RPBE on rescaled r²SCAN geometries run on HfAl3 (I4/mmm), suspended (101)-oriented film, 0.45 nm in thickness,, D022 structure, 5 atomic layers, both faces Al-terminated and cut 0.90 Å above the next Al layer, 300 K, current along [1-1-1] (remark: not checked against measurements) finished: ballistic conductance divided by width (Gb/W) = 4.24 G₀/nm, area-normalized ballistic conductance = 0.723 ×10¹⁵ S/m², ballistic conductance per area normalized to the bulk value = 1.53, conductivity ratio σ/σ_bulk assuming equal, constant relaxation times = 1.25
r²SCAN run on Al3Cu2 (P-3m1), suspended (10-10)-oriented film, 0.43 nm in thickness,, 4 atomic layers, both faces Al-terminated, 300 K, current along [1-210] (remark: not checked against measurements) finished: ballistic electrical conductance per unit width with a rigid -0.2 eV shift of the Fermi level = 6.82 G₀/nm, ballistic electrical conductance per unit width with a rigid -0.1 eV shift of the Fermi level = 6.85 G₀/nm, ballistic electrical conductance per unit width with a rigid +0.1 eV shift of the Fermi level = 6.52 G₀/nm, ballistic electrical conductance per unit width with a rigid +0.2 eV shift of the Fermi level = 5.56 G₀/nm
PBEsol on rescaled r²SCAN geometries run on NbSi2 (P6222), free-standing 0.43 nm thick (10-11) film, 11 atomic layers, both faces Si-terminated and cut 0.67 Å above the next Si layer, 300 K, current along [1-210] (remark: not checked against measurements; the relaxation wasn't fully converged; functionals differ widely on its moments) finished: ballistic conductance divided by width (Gb/W) = 2.34 G₀/nm, area-normalized ballistic conductance = 0.423 ×10¹⁵ S/m², ballistic conductance per area normalized to the bulk value = 1.18, conductivity ratio σ/σ_bulk assuming equal, constant relaxation times = 0.613, percentage of ballistic conductance carried by majority-spin electrons = 48 %
RPBE on rescaled r²SCAN geometries run on Ta2N (P-3m1), suspended (10-10)-oriented film, 0.71 nm in thickness,, 8 atomic layers, both faces Ta-terminated and cut 0.89 Å above the next Ta layer, 300 K, current along [0001] (remark: not checked against measurements; functionals differ widely on its moments) finished: ballistic electrical conductance per unit width with a rigid -0.2 eV shift of the Fermi level = 6.44 G₀/nm, ballistic electrical conductance per unit width with a rigid -0.1 eV shift of the Fermi level = 7.45 G₀/nm, ballistic electrical conductance per unit width with a rigid +0.1 eV shift of the Fermi level = 6.01 G₀/nm, ballistic electrical conductance per unit width with a rigid +0.2 eV shift of the Fermi level = 6.35 G₀/nm
PBEsol on rescaled r²SCAN geometries run on TaC (Fm-3m), suspended (100)-oriented film, 0.45 nm in thickness,, 2 atomic layers, 300 K, current along [011] (remark: not checked against measurements) finished: ballistic conductance divided by width (Gb/W) = 6.26 G₀/nm, area-normalized ballistic conductance = 1.09 ×10¹⁵ S/m², ballistic conductance per area normalized to the bulk value = 1.01, conductivity ratio σ/σ_bulk assuming equal, constant relaxation times = 0.812
PBEsol + non-self-consistent spin-orbit coupling on rescaled r²SCAN geometries run on Al3Ru2 (I4/mmm), suspended (101)-oriented film, 0.36 nm in thickness,, 6 atomic layers, both faces Al-terminated and cut 0.58 Å above the next Al layer, 300 K, current along [1-1-1] (remark: not checked against measurements; partly reconstructed from the ideal cut) finished: ballistic conductance divided by width (Gb/W) = 1.65 G₀/nm, area-normalized ballistic conductance = 0.354 ×10¹⁵ S/m², ballistic conductance per area normalized to the bulk value = 1.11, conductivity ratio σ/σ_bulk assuming equal, constant relaxation times = 0.780
PBEsol on rescaled r²SCAN geometries run on ZrSi2 (Cmcm), suspended (110)-oriented film, 1.19 nm in thickness,, 20 atomic layers, both faces Si-terminated and cut 0.37 Å above the next Si layer, 300 K, current along [1-10] (remark: not checked against measurements) finished: ballistic conductance divided by width (Gb/W) = 3.64 G₀/nm, area-normalized ballistic conductance = 0.238 ×10¹⁵ S/m², ballistic conductance per area normalized to the bulk value = 0.986, conductivity ratio σ/σ_bulk assuming equal, constant relaxation times = 0.641
RPBE on rescaled r²SCAN geometries run on AlPt (P213), suspended (100)-oriented film, 1.22 nm in thickness,, 10 atomic layers, both faces Al/Pt-terminated and cut 0.92 Å above the next Al/Pt layer, with 4.2 H atoms/nm² adsorbed in an ordered layer on the top face, 300 K, current along the more conductive in-plane <100> axis (remark: not checked against measurements) finished: ballistic electrical conductance per unit width with a rigid -0.2 eV shift of the Fermi level = 5.32 G₀/nm, ballistic electrical conductance per unit width with a rigid -0.1 eV shift of the Fermi level = 5.01 G₀/nm, ballistic electrical conductance per unit width with a rigid +0.1 eV shift of the Fermi level = 5.10 G₀/nm, ballistic electrical conductance per unit width with a rigid +0.2 eV shift of the Fermi level = 4.75 G₀/nm
PBEsol on rescaled r²SCAN geometries run on Pt2Si (I4/mmm), free-standing 3.08 nm thick (001) film, 21 atomic layers, both faces Si-terminated, 300 K, current along [010] (remark: not checked against measurements) finished: ballistic electrical conductance per unit width with a rigid -0.2 eV shift of the Fermi level = 16.1 G₀/nm, ballistic electrical conductance per unit width with a rigid -0.1 eV shift of the Fermi level = 15.3 G₀/nm, ballistic electrical conductance per unit width with a rigid +0.1 eV shift of the Fermi level = 14.6 G₀/nm, ballistic electrical conductance per unit width with a rigid +0.2 eV shift of the Fermi level = 14.2 G₀/nm